With r²SCAN+rVV10, we obtain for Ba2HfTe2S2(001) (I4/mmm) (outermost layer Te, subsurface Ba) a surface energy of 0.3 J/m2.
Calculations on Sc8RhPd2(001) (C2/m) (outermost layer Sc, subsurface ScPd) with r²SCAN yield a surface energy of 1.5 J/m2.
Calculations on SrRh2F11(112) (I4/mcm) (outermost layer F, subsurface 2 F, 2 F and Rh) with r²SCAN yield a surface energy of 0.2 J/m2.
With r²SCAN+rVV10, we obtain for Ag3BiTe4(001) (C2/m) (outermost layer half a layer of AgBi, subsurface Te) a surface energy of 0.5 J/m2.
Calculations on SrYAgSe3(001) (Cmcm) (outermost layer half a layer of SrAgSe, subsurface Se) with r²SCAN+rVV10 yield a surface energy of 0.7 J/m2.
Calculations on the (131) surface of SrPdSb2 (Cmcm) (ending in Pd over Sb) with r²SCAN+rVV10 yield a surface energy of 0.7 J/m2.
With r²SCAN, we obtain for MoSi2(100) (Pnma) (outermost layer Si, subsurface Si and 2 Mo) a surface energy of 2.5 J/m2.
Calculations on the (111) surface of CaCu3O4 (Pm-3n) (ending in half a plane of Ca over Cu3O4) with r²SCAN yield a surface energy of 1.3 J/m2.
With r²SCAN, we obtain for the (010) surface of Li2MgBr4 (Cmmm) (ending in half a plane of MgBr2 over Br) a surface energy of 0.2 J/m2.
With r²SCAN+rVV10, we obtain for LaZnSbS(10-11) (R-3m) (outermost layer Zn, subsurface Sb and S) a surface energy of 0.8 J/m2.
With r²SCAN, we obtain for the (001) surface of Sc2ZrN (Immm) (ending in Sc over ZrN) a surface energy of 1.4 J/m2.
Calculations on NASICON-type MnTi4(PO4)6(0001) (outermost layer Ti, subsurface 3 O) with r²SCAN+U yield a surface energy of 0.6 J/m2.